Pb2Sr6SO (space group No. 225) by SOGGA11 (remark: doubtful: the cell and its end members may not have kept one structure) -> energy of mixing ΔE_mix (reference states: Sr3PbO and Sr3PbS, both in space group Pm-3m) 1.891 meV per atom